| crystal | space group | system | method | remark | In 3d core-level shift relative to the same site in the perfect crystal [eV] | In 3d binding energy minus its site-averaged value in the defect-free lattice [eV] |
|---|---|---|---|---|---|---|
| Ga1 In1 O4 Zn1 | P2/m | missing In atom neighboring a missing O atom, Ga and Zn ordered in rows, charge -1, on the O site with 1 Zn at 1.98 Å and 3 In at 2.15 to 2.17 Å and the In site with 6 O at 2.15 to 2.21 Å, atom: In with 5 O at 2.08 to 2.23 Å, 2.4 Å from the defect | HSE06 ΔSCF on r2SCAN geometries | such values missed their lab check, which had only other elements | 0.16 | 0.13 |